DFT results

ScGe2SbS5, sheet
functional: RPBE
remark: doubtful
CBM depth below vacuum: 5.37 eV

ordered In0.5Ga0.5Se, freestanding sheet
functional: PBE0@PBE
remark: doubtful
CBM depth below vacuum: 3.75 eV

W2S3Se, sheet, +2% biaxial strain in its plane
functional: DFT (LDA)
remark: doubtful
CBM depth below vacuum: 4.29 eV

FePTe3, freestanding sheet
functional: DFT-PBEsol
CBM depth below vacuum: 4.68 eV

GaSe, freestanding sheet
functional: DFT-r2SCAN
CBM depth below vacuum: 3.41 eV

Hf3S4Se2, freestanding sheet, +0.5% in-plane uniaxial strain perpendicular to the shortest lattice vector
functional: PBE0@PBE
CBM depth below vacuum: 4.35 eV

Cl3Y, freestanding sheet
functional: DFT-HSE06
CBM depth below vacuum: 2.77 eV

Hf4S12SnTi, freestanding sheet
functional: HSEsol
CBM depth below vacuum: 5.65 eV

GeMoTe3, sheet
functional: DFT-PBE
remark: not the ground state; doubtful: a missing or small moment may come from starting with too little spin, or none
CBM depth below vacuum: 4.44 eV

Sb2Se3, freestanding sheet
functional: DFT-r2SCAN
CBM depth below vacuum: 4.91 eV

ordered InSe0.5S0.5, freestanding sheet, isotropic in-plane strain of +0.5%
functional: DFT-PBE
remark: doubtful
CBM depth below vacuum: 4.53 eV

AuHO2, freestanding sheet, ε = +1.5% along the shortest lattice translation, zero transverse strain
functional: DFT (LDA)
remark: doubtful
CBM depth below vacuum: 5.04 eV

S2W, freestanding sheet
functional: DFT-PBEsol
CBM depth below vacuum: 3.80 eV

BiSbSeTe2, freestanding sheet, isotropic in-plane strain of +1.5%
functional: PBE0@PBE
remark: doubtful
CBM depth below vacuum: 4.29 eV

ordered BiSbTe1.5Se1.5, freestanding sheet, isotropic in-plane strain of -0.8%
functional: DFT (LDA)
CBM depth below vacuum: 4.86 eV

ordered TiS1.5Se0.5, freestanding sheet, at the lattice parameters of Hf2S3Se
functional: DFT-PBE
CBM depth below vacuum: 5.51 eV

BrGe2P, freestanding sheet, isotropic in-plane strain of -2.4%
functional: DFT-HSE06
CBM depth below vacuum: 4.16 eV

WMoO6, sheet
functional: DFT-PBE
remark: doubtful
CBM depth below vacuum: 7.05 eV

BrCrS, freestanding sheet, -1.2% in-plane uniaxial strain perpendicular to the shortest lattice vector
functional: DFT-HSE06
CBM depth below vacuum: 5.23 eV

CdInAlTe4, sheet
functional: TPSS
CBM depth below vacuum: 4.16 eV

GeSe, freestanding sheet, at the lattice parameters of GeS
functional: HSE06@PBE
CBM depth below vacuum: 3.24 eV

AlBN2, freestanding sheet
functional: DFT-r2SCAN
CBM depth below vacuum: 1.63 eV

BrCdI, freestanding sheet, isotropic in-plane strain of -0.8%
functional: PBE0@PBE
remark: doubtful: the k-points may have missed a band edge, or a crossing of bands
CBM depth below vacuum: 3.05 eV

Cl4F2Zr3, freestanding sheet
functional: AM05
CBM depth below vacuum: 2.86 eV

MoSe2, freestanding sheet, at the lattice parameters of MoS2
functional: revPBE
CBM depth below vacuum: 3.67 eV

HfSe2, sheet, +2.4% uniaxial strain in its plane, at right angles to a shortest lattice vector
functional: HSE06@PBE
CBM depth below vacuum: 4.57 eV

InS, freestanding sheet, isotropic in-plane strain of +6%
functional: HSE06@PBE
CBM depth below vacuum: 4.91 eV

Cl4CuMg, freestanding sheet
functional: PBE+D3
CBM depth below vacuum: 5.97 eV

Sb2Se2SnTe2, freestanding sheet, +1.6% uniaxial strain along the shortest lattice vector
functional: rSCAN
remark: doubtful
CBM depth below vacuum: 4.43 eV

ScGeBiSe4, sheet
functional: DFT (LDA)
remark: doubtful
CBM depth below vacuum: 5.54 eV

ordered Hf0.5Zr0.5SeTe0.75S0.25, freestanding sheet
functional: rSCAN
CBM depth below vacuum: 5.03 eV

In3GaSe4, sheet
functional: r2SCAN+D3(BJ)
remark: doubtful
CBM depth below vacuum: 4.48 eV